Simulation summary

Mg$_{2}$PtCu in P4/mmm, tetragonal was studied in HSE06 hybrid DFT, where its mean atomic volume equals 15.6 A^3/atom.
Within r2SCAN meta-GGA, CuAgAl$_{2}$Te$_{4}$ in I$\bar{4}$, tetragonal is found to have a mean atomic volume of 29.0 A^3/atom.